Formula, Symmetry, Case, experiment, Method, Remark, Result
NaSbSe2, R-3m, -1.5% biaxial strain in the (11-20) plane, "unstrained NaSbSe2 (Fm-3m): band gap 1.3 eV (298 K, approximate)", hybrid DFT (HSE06), -, calculated band gap 1.04 eV
LaY₅Sc₂O₁₂, P1, -, -, MACE-MPA-0 (machine-learned potential), -, transverse speed of sound in a polycrystal 3.511 km/s; elastic Debye temperature 475.7 K
TiNbWAl, P4mm, -, -, hybrid DFT (HSE06), -, energy of formation -0.27 eV per atom
GaBr₂I, C2/m, at p = 1 GPa, -, DFT (LDA), -, volume 31.7 Å³ per atom
Zn₂GeSiSb₄, I4̄2m, -, -, DFT (r2SCAN), -, density 5.335 g/cm³; mean distance to the nearest neighbour 2.616 Å; lattice constant a 6.065 Å; lattice constant c 12.16 Å; mean distance from the Sb site to its 4 nearest neighbours 2.629 Å
LuPd₂Ag, C2/m, -, -, HSE12s, -, calculated band gap 0.00 eV
Ba3CaTa2O9, P-3m1, -, -, DFT (LDA), doubtful: it includes the strain energy of another functional's geometry, energy of formation -3.47 eV per atom
TaTi₂W₃, P4/mmm, -, -, PBEsol+DMFT, -, largest lasting moment of a d shell in the paramagnet 0.149 μB; largest instantaneous moment of a d shell 1.597 μB; mass enhancement of the quasiparticles 1.055
BaSrY₂Se₆, Cm, -, -, DFT (r2SCAN), -, mean distance from the Y site to its 6 nearest neighbours 2.852 Å
ZrPt2Ni, P4/mmm, -, -, DFT (r2SCAN), -, energy of formation -0.92 eV per atom
Cs₂ScAlTe₄, C2, -, -, GAM, doubtful, mean electron mass 1.85 electron masses
LaPtI, P3̄m1, biaxially strained by +1.5% in the (0001) plane, -, rev-vdW-DF2, -, volume 33.5 Å³ per atom
Au2CuAgIn8, I4/mmm, -, -, PBEsol+D3, doubtful: it includes the strain energy of another functional's geometry, energy of formation -0.13 eV per atom
CdZn₂SeTe₂, P3m1, -, -, DFT-PBEsol, without LO-TO splitting, top optical phonon 196 cm⁻¹
Rb₄AlGa₃Si₂Ge₂, Imm2, uniaxially strained by +1.6% along [001], -, DFT (r2SCAN), -, volume 30.2 Å³ per atom
CdZnIn₄O₈, R3m, biaxially strained by -0.8% in the (0001) plane, -, DFT-PBEsol, -, "energy relative to the unstrained cell 1.309 meV/atom; mean in-plane stress, positive in tension -1.988 GPa"
InGa₃As₄, Pmm2, -, -, r2SCAN+SOC, doubtful: it includes the strain energy of another functional's geometry, energy of formation -0.43 eV per atom
Ga₃AlBP₅, R3m, -, -, GFN1-xTB (tight binding), -, bulk modulus 80 GPa
LaFeF₆, Fm3̄m, biaxially strained by -0.8% in the (110) plane, -, PBEsol+U, -, largest spin moment on one atom 4.524 μB
aluminum monotelluride, C2/m, -, -, hybrid DFT (HSE06), -, volume 24.6 Å³ per atom
Ti2PtAl3, P3m1, -, -, DFT-PBEsol, without LO-TO splitting, top optical phonon 356 cm⁻¹
DyWO4, Cmmm, -, -, hybrid DFT (HSE06), -, largest spin moment on one atom 4.921 μB
defect chalcopyrite manganese gallium selenide, -, biaxially strained by -2.4% in the (001) plane, -, hybrid DFT (HSE06), -, strain normal to the (001) plane 2.519 %
NbAl, Cmcm, -, -, hybrid DFT (HSE06), -, energy of formation -0.35 eV per atom